According to PBE, the (010) face of GeSi2N4 (No. 11) (d_slab = 7.4 Å) has an ionization potential (IP) of 5.82 eV. According to PBE, the (010) face of InGaPAs (No. 8) (d_slab = 6.2 Å) has an ionization potential (IP) of 5.09 eV. According to PBE+D3(BJ), the (001) face of ordered Ge0.5Si0.5O2 (No. 14) (d_slab = 9.4 Å) has an ionization potential (IP) of 7.13 eV. At the PBEsol level, the (001) face of rutile hafnium(IV) oxide (d_slab = 8.1 Å) shows an ionization potential (IP) of 5.27 eV.